First-principles data

crystal & space group & case & theory & remark & result \\
\hline
Ge & Fd-3m & under uniaxial tension along [221], all other stress components relaxed & r2SCAN & on a k-mesh that may miss the band edges & computed E_gap (tensile strain = 27.5%) 0.00 eV \\
the Σ13 (320)[001] symmetric tilt grain boundary in diamond-cubic Si & - & - & HSE06 & from thin grains and few k-points, so it can be tenths of an eV off & computed energy gap E_g 1.14 eV; highest occupied state energy referenced to the bulk valence-band maximum 0.04 eV; E_LUL − E_CBM,bulk 0.05 eV \\
HfO2 & P21/c & baddeleyite, a < b < c, β = 100°, uniaxial tensile stress along [10-1] & HSE06 on r2SCAN geometries & on a coarse k-mesh that may miss the band edges & E_g at the highest stress reached with r2SCAN 5.53 eV \\
C & Fd-3m & strained along the (100) plane normal, no lateral cell relaxation & r2SCAN & past the first instability in r2SCAN; on a coarse k-mesh that may miss the band edges & E_g at the highest stress reached with r2SCAN 0.00 eV \\
free-standing monolayer WSSe (Janus 2H) & - & - & G0W0 from r2SCAN & - & computed bandgap energy (E_g) 2.54 eV \\
GaAs & F-43m & under uniaxial tension along [100], all other stress components relaxed & r2SCAN & on a k-mesh that may miss the band edges & computed E_gap (tensile strain = 0%) 0.91 eV; computed E_gap (tensile strain = 1%) 0.85 eV; computed E_gap (tensile strain = 2.5%) 0.75 eV; computed E_gap (tensile strain = 5%) 0.57 eV; computed E_gap (tensile strain = 7.5%) 0.36 eV; computed E_gap (tensile strain = 10%) 0.14 eV \\
AlN & P63mc & WZ, [10-10] tension, other σ_ij = 0 & HSE06 on r2SCAN geometries & on a coarse k-mesh that may miss the band edges & E_g at the highest stress reached with r2SCAN 4.00 eV \\
GaN & P63mc & wurtzite-type, sheared along [2-1-10] on (0001) with the remaining stresses relaxed to zero & HSE06 on r2SCAN geometries & on a coarse k-mesh that may miss the band edges & E_g at the highest stress reached with r2SCAN 2.03 eV \\
BaF2 & Fm-3m & cleavage fracture on (211) planes, fluorite phase, cleavage across a 1.26 Å interlayer gap, exposing barium and fluorine on each face & r2SCAN & on a k-mesh that may miss the band edges & computed band gap at a rigid opening of 0.15 Å 7.32 eV; computed band gap at a rigid opening of 0.3 Å 7.17 eV; computed band gap at a rigid opening of 0.45 Å 7.00 eV; computed band gap at a rigid opening of 0.6 Å 6.79 eV; computed band gap at a rigid opening of 0.67 Å 6.70 eV; computed band gap at a rigid opening of 0.8 Å 6.51 eV \\
SiC & P63mc & cleavage fracture on (10-11) planes, polytype: 4H, atomic plane spacing at cut: 0.48 Å, terminations: Si on one face, C on the other & r2SCAN & on a k-mesh that may miss the band edges & computed band gap at a rigid opening of 0.15 Å 2.57 eV; computed band gap at a rigid opening of 0.3 Å 2.36 eV; computed band gap at a rigid opening of 0.45 Å 1.99 eV; computed band gap at a rigid opening of 0.6 Å 1.54 eV; computed band gap at a rigid opening of 0.8 Å 0.83 eV; computed band gap at a rigid opening of 1.05 Å 0.09 eV \\
TaLiO3 & R3c & LiNbO3-type phase, stretched in the [2-1-13] direction under uniaxial stress conditions & HSE06 on r2SCAN geometries & on a coarse k-mesh that may miss the band edges & E_g at the highest stress reached with r2SCAN 5.19 eV \\
InP & F-43m & uniaxial tension along [111] superimposed on a constant hydrostatic pressure of 8 GPa, other stress components relaxed, stress and strain relative to the hydrostatic state & HSE06 on r2SCAN geometries & on a coarse k-mesh that may miss the band edges & E_g at the highest stress reached with r2SCAN 0.00 eV \\